First-principles data

When Ag4Hg2Sn2SOTe6 (Cm) is calculated with GGA-PBEsol, the mean atomic volume is 29.5 Å^3/atom.
When Ti6Zn5CoN2 (Imma) (far pair) is calculated with r²SCAN, the density of states within about 0.4 eV of the Fermi energy is 0.708 states/eV per atom and the binding energy Eb of the defect pair (negative for attraction) is -0.059 eV.
When substitutional Ta on the Hf site in Hf2Ge (I4/mcm) (1/16 substitution) is calculated with vdW-DF2, the density of states within about 0.4 eV of the Fermi energy is 0.427 states/eV per atom.
In the lab, undoped AlN (P63mc) shows a band gap of 6.0 eV (direct). We ran HLE16 on substitutional Pd on the Al site in wurtzite aluminium nitride (P6_3mc) (1/36 substitution) and found that its calculated widest band gap in the vicinity of the Fermi level is 2.643 eV and its calculated highest occupied to lowest unoccupied eigenvalue gap is 1.057 eV.
When CoPdNi2 (P4/mmm) is calculated with vdW-DF2, the density of states within about 0.2 eV of the Fermi energy is 1.124 states/eV per atom, the mean Fermi velocity ⟨vF⟩ is 3.024 10⁵ m/s, the electron spin polarization in an energy window around EF is -66.19 % and the largest on-site spin moment is 1.707 μB.
We ran GW (G0W0 from r²SCAN) on KGaCr2O8 (C2/m) and found that its calculated widest band gap in the vicinity of the Fermi level is 4.857 eV and its calculated highest occupied to lowest unoccupied eigenvalue gap is 4.857 eV.
We ran r²SCAN+rVV10 on a (0001)-oriented surface of MnNi3 (P6_3/mmc) (4.0 Å slab) and found that its surface energy γ is 2.37 J/m².
When a neutral O interstitial in ordered NaAlS0.5Se1.5 (C2) (relative to the pure elements, supercell of 48 atoms) is calculated with HSE (remark: doubtful: it includes the strain energy of another functional's geometry), the energy of formation is -1.18 eV.
When ordered WTe2.5Se0.5 (P1) is calculated with HSE (remark: doubtful: it includes the strain energy of another functional's geometry), the formation energy is 0.00 eV/atom.
We ran v2-sregTM on a neutral O vacancy (site 2 of 6) in CuGaSn3O8 (Cm) (supercell size: 26 atoms) and found that its density of states within about 0.4 eV of the Fermi energy is 0.087 states/eV per atom.
When Fe substituting for Si (site 5 of 5) in CaSi2O5 (P-1) (1 in 8) is calculated with MS1, the calculated widest band gap in the vicinity of the Fermi level is 2.511 eV and the calculated highest occupied to lowest unoccupied eigenvalue gap is 0.910 eV.
When substitutional In on the Au site (site 2 of 3) in Ca2Au4AgAl3 (C222) (1/12 substitution) is calculated with HSE, the density of states within about 0.4 eV of the Fermi energy is 0.348 states/eV per atom.